hexagonal zinc telluride [P63mc], substitutional Hg impurity at the Zn site, 1 in 18; r2SCAN meta-GGA; lattice parameter a: 4.330 Å; lattice parameter c: 7.128 Å; mean dopant-site bond length (CN = 4): 2.806 Å; atomic volume change ΔΩ/Ω_0: 1.222 %
W2Ta [I4/mmm], substitutional Mo impurity at the W site, 1 in 18; r2SCAN meta-GGA; energy of substitution: -0.1 eV
Y2La4PSb5 [P-1]; HSE06 hybrid DFT; computed band-gap energy: 0.0 eV
Al3Ga2Ag (010) [C2/m], 8.7 Å film; r2SCAN meta-GGA; surface energy γ: 0.7 J m-2
Al3In3N2As4 [P3m1], neutral In vacancy (next to 3 N), 36-atom cell; HSE06 hybrid DFT; N(E) within ~0.4 eV of E_F: 0.271 states/eV per atom
ZrSi2O6 (001) [C2/c], 10.2 Å film; r2SCAN+rVV10; VBM depth below vacuum: 6.9 eV
Ag2Pt3Ti [P2/m]; HSE06 hybrid DFT; computed band-gap energy: 0.0 eV
NbTaBa2O6 [Fm-3m], substitutional Fe impurity at the Ta site, 1 in 4; r2SCAN meta-GGA; energy of substitution: 1.7 eV
FeRbCs2F6 (110) [Fm-3m], 9.7 Å film; r2SCAN+rVV10; surface energy γ: 0.4 J m-2
Ag6Sc2As4O15N [Cm]; evGW0@r2SCAN; computed largest eigenvalue gap in the neighborhood of the Fermi level: 2.336 eV; computed ε(lowest unoccupied) − ε(highest occupied): 2.336 eV
L10 PtV (101), 15.4 Å film; HSE06 hybrid DFT; N(E) within ~0.2 eV of E_F: 0.624 states/eV per atom
Al4Ba7Ge9 [Fmm2], neutral Ba vacancy (13-fold site), 40-atom cell, from the pure elements; HSE06 hybrid DFT (remark: doubtful: it includes the strain energy of another functional's geometry); defect formation energy: 2.4 eV
Sr2KRbI6 [R3], substitutional Te impurity at the I site (site 1 of 2), 1 in 18; DD-RSH-CAM (remark: doubtful); computed largest eigenvalue gap in the neighborhood of the Fermi level: 3.001 eV
Cu6YGe2 [P4/mmm], neutral B interstitial, 36-atom cell, from the pure elements; r2SCAN meta-GGA; defect formation energy: 1.5 eV
ZrTiAg [P4/nmm], (110) surface, 9.8 Å film; DFT (PBEsol); N(E) within ~0.2 eV of E_F: 1.312 states/eV per atom
Sr4Ba3 [I4/mmm], substitutional K impurity at the Sr site (next to 6 Ba and 8 Sr), 1 in 20; r2SCAN meta-GGA; lattice parameter a: 5.031 Å; lattice parameter c: 33.37 Å; mean dopant-site bond length (CN = 14): 4.607 Å; atomic volume change ΔΩ/Ω_0: 0.899 %
PtCu [Pmc21], Au substituting for Pt (next to 9 Cu and 3 Pt), 1 in 12; v2-sregTM; N(E) within ~0.4 eV of E_F: 0.653 states/eV per atom
Sr2Ni3 [Cmce], (110) surface, 6.7 Å film; r2SCAN+rVV10; work function φ: 2.8 eV
RbKLiAs [P21/m]; r2SCAN meta-GGA; volume per atom: 32 A^3/atom
Ba3GeO [Pnma], (100) surface, 15.1 Å film; DFT (PBEsol); CBM depth below vacuum: 1.7 eV
GaRh3La2Si4 [P-4m2], neutral Rh vacancy (5-fold site), 30-atom cell, from the pure elements; HSE06 hybrid DFT (remark: doubtful: it includes the strain energy of another functional's geometry); defect formation energy: 2.7 eV
AlMn3V2 [P4/mmm], substitutional Ti impurity at the Mn site (next to 6 Mn and 8 V), 1 in 12; r2SCAN meta-GGA (remark: doubtful: it includes the strain energy of another functional's geometry); energy of substitution: 1.0 eV
Y4SiGeS2 [I-4m2]; MACE-MPA-0 (machine-learned potential); elastic tensor component C44: 28.02 GPa; Hill-averaged Poisson ratio: 0.247; longitudinal sound velocity v_l (polycrystalline): 5.434 km s⁻¹; shear sound speed (polycrystalline): 3.148 km s⁻¹; θ_D from elastic constants: 363.6 K
Ti3NiS6 [P-31c], Zr substituting for Ti (site 2 of 2), 1 in 12; r2SCAN meta-GGA; energy of substitution: -0.4 eV
Ir4MgSr2Ge3 [P-4m2], neutral Ir vacancy (site 1 of 3), 30-atom cell; DFT (PBEsol); N(E) within ~0.4 eV of E_F: 0.439 states/eV per atom
cadmium monoxide (100) [I4/m], 9.0 Å film; DFT (PBEsol); CBM depth below vacuum: 4.9 eV
Cu2CrV6Ti6 [Fmmm]; HSE06 hybrid DFT; volume per atom: 14 A^3/atom
Ba2SrIn2P4 [C2/m]; r2SCAN0; computed band-gap energy: 1.9 eV
TiPdNiAu [I-4m2], (100) surface, 11.5 Å film; r2SCAN meta-GGA; nearest-neighbor distance averaged over all atoms: 2.622 Å; film thickness (nucleus to nucleus): 9.933 Å; separation of the closest pair of atoms: 2.496 Å
TiMnLaGe2 [I-4m2]; BEEF-vdW (remark: doubtful); N(E) within ~0.2 eV of E_F: 0.636 states/eV per atom; near-E_F spin polarization: -36.90 %; largest single-site spin moment (m_max): 2.517 μ_B
HfSn2GeO8 [Cmmm], neutral Hf-on-Sn antisite, 24-atom cell; HSE06 hybrid DFT; computed largest eigenvalue gap in the neighborhood of the Fermi level: 4.005 eV; computed ε(lowest unoccupied) − ε(highest occupied): 4.005 eV
AuCaSr2 (110) [Pnma], 9.4 Å film; HSE06 hybrid DFT (remark: doubtful: it includes the strain energy of another functional's geometry); surface energy γ: 0.5 J m-2